{"compound": "5-fold site on the FeF3(01-12) surface", "system": "reaction Fe* + 3 F* + Sn(acac)2(g) → Fe vacancy + FeF2(acac)(g) + SnF(acac)(g) at a top Fe atom (originally bonded to 5 F), 1.33 nm² surface cell", "method": "rev-vdW-DF2//r²SCAN+rVV10", "remark": "r2SCAN+rVV10 missed its lab check on which materials etch", "ΔE_overall per atom removed [eV]": 2.75}
{"compound": "bulk MgCl2", "space_group": "R-3m", "system": "etch reaction MgCl2(s) + CNCH3(g) → MgCl2(CNCH3)(g)", "method": "HSE06-D3(BJ)//r²SCAN+rVV10", "remark": "only r2SCAN+rVV10 has a lab check's verdict", "ΔE_overall per atom removed [eV]": 1.70}
{"compound": "YF3(010) with one added YF3 unit", "system": "reaction Y* + 3 F* + 3 Hhfac(g) → Y(hfac)3(g) + 3 HF(g) at the added Y atom (originally bonded to 6 F), 1.66 nm² cell", "method": "r²SCAN+rVV10", "remark": "this method missed its lab check on which materials etch", "ΔE_overall per atom removed [eV]": 1.65}
{"compound": "MgF2 (bulk)", "space_group": "P42/mnm", "system": "etch reaction MgF2(s) + PEt3(g) → MgF2(PEt3)(g)", "method": "HSE06-D3(BJ)//r²SCAN+rVV10", "remark": "only r2SCAN+rVV10 has a lab check's verdict", "ΔE_overall per atom removed [eV]": 2.97}
{"compound": "chlorinated m-HfO2(-111) with 9.2 Cl/nm²", "system": "reaction Hf* + 4 Cl* + 4 iPrOH(g) → Hf vacancy + Hf(OiPr)4(g) + 4 HCl(g) at a top Hf atom (originally bonded to 4 O and 3 Cl), 1.31 nm² surface cell", "method": "HSE06-D3(BJ)//r²SCAN+rVV10", "remark": "r2SCAN+rVV10 missed its lab check on which materials etch; includes the strain of a crowded layer; may include a rearrangement of the surface", "ΔE_overall per atom removed [eV]": 2.92}
{"compound": "amorphous-state ZrF4", "system": "reaction Zr* + 4 F* + SiBr4(g) → Zr vacancy + ZrF3Br(g) + SiFBr3(g) at a top Zr atom (originally bonded to 6 F), 1.39 nm² surface cell", "method": "r²SCAN+rVV10", "remark": "this method missed its lab check on which materials etch; one site of one small amorphous model", "ΔE_overall per atom removed [eV]": 2.60}
{"compound": "bulk MgO", "space_group": "Fm-3m", "system": "etch reaction MgO(s) + 2 CH3SH(g) → Mg(SCH3)2(g) + H2O(g)", "method": "RPBE//r²SCAN+rVV10", "remark": "only r2SCAN+rVV10 has a lab check's verdict", "ΔE_overall per atom removed [eV]": 2.29}
{"compound": "amorphous-state HfOF2", "system": "reaction Hf* + 4 F* + 4 HCOOH(g) → Hf vacancy + Hf(HCOO)4(g) + 4 HF(g) at a top Hf atom (originally bonded to 6 F), 1.39 nm² surface cell", "method": "HSE06-D3(BJ)//r²SCAN+rVV10", "remark": "r2SCAN+rVV10 missed its lab check on which materials etch; one site of one small amorphous model", "ΔE_overall per atom removed [eV]": 3.28}
{"compound": "MnCl2(10-14) slab", "system": "reaction Mn* + 2 Cl* + 2 CH3SH(g) → Mn vacancy + Mn(SCH3)2(g) + 2 HCl(g) at a top Mn atom (originally bonded to 5 Cl), 1.58 nm² surface cell", "method": "r²SCAN+rVV10", "remark": "this method missed its lab check on which materials etch", "ΔE_overall per atom removed [eV]": 4.29}
{"compound": "bare (0001) surface of hexagonal La2O3", "system": "reaction La* + 3 HCl(g) + 2 pyridine(g) → La vacancy holding 3 H + LaCl3(py)2(g) (py = pyridine) at a top La atom (originally bonded to 6 O), 1.20 nm² surface cell", "method": "r²SCAN+rVV10", "remark": "not checked against measurements", "ΔE_overall per atom removed [eV]": -3.47}
{"compound": "(111) crystal plane of beta-phase PbF2, as a surface", "system": "reaction Pb* + 2 F* + Ga(NMe2)3(g) → Pb vacancy + PbF(NMe2)(g) + GaF(NMe2)2(g) at a top Pb atom (originally bonded to 7 F), 1.35 nm² surface cell", "method": "rev-vdW-DF2//r²SCAN+rVV10", "remark": "r2SCAN+rVV10 missed its lab check on which materials etch; may include a rearrangement of the surface; the vacancy's form may be peculiar to r2SCAN+rVV10", "ΔE_overall per atom removed [eV]": 3.27}
{"compound": "amorphous AlF3", "system": "reaction Al* + 3 F* + pyridine(g) → Al vacancy + AlF3(py)(g) (py = pyridine) at a top Al atom (originally bonded to 5 F), 1.39 nm² cell", "method": "HSE06-D3(BJ)//r²SCAN+rVV10", "remark": "not checked against measurements; one site of one small amorphous model", "ΔE_overall per atom removed [eV]": 1.99}
{"compound": "LaCl3 (bulk)", "space_group": "P63/m", "system": "etch reaction LaCl3(s) + H(Me2amd)(g) → LaCl2(Me2amd)(g) + HCl(g) (Me2amd = N,N'-dimethylacetamidinate)", "method": "r²SCAN+rVV10", "ΔE_overall per atom removed [eV]": 3.66}
{"compound": "GaF3(01-12) slab with one more GaF3 unit", "system": "reaction Ga* + 3 F* + SiI4(g) → GaF2I(g) + SiFI3(g) at the added Ga atom (originally bonded to 6 F), 2.01 nm² surface cell", "method": "rev-vdW-DF2//r²SCAN+rVV10", "remark": "r2SCAN+rVV10 missed its lab check on which materials etch", "ΔE_overall per atom removed [eV]": 1.02}
{"compound": "bulk CdF2", "space_group": "Fm-3m", "system": "etch reaction CdF2(s) + HCOOH(g) → CdF(HCOO)(g) + HF(g)", "method": "r²SCAN+rVV10", "ΔE_overall per atom removed [eV]": 2.95}
{"compound": "bulk tungsten", "space_group": "Im-3m", "system": "etch reaction W(s) + 2 CO(g) → W(CO)2(g)", "method": "r²SCAN+rVV10", "remark": "not checked against measurements", "ΔE_overall per atom removed [eV]": 4.47}